Computed values

aqueous-phase [Ru(H2PO4)2(OH)(H2O)3], octahedral, doublet, ligand bound by 2 phosphoryl O, protonated at phosphoryl O ×4; ligand, in any protonation state: phosphate | B3LYP-D4/C-PCM with 12 explicit outer waters | average Ru–O(phosphoryl) bond length: 2.072 Å | Ru–O(H) bond length (avg.): 1.955 Å | average ruthenium–water bond length: 2.098 Å | number of H-bonds donated by the solute to the outer waters: 8 | no. of H-bonds accepted from outer H₂O: 7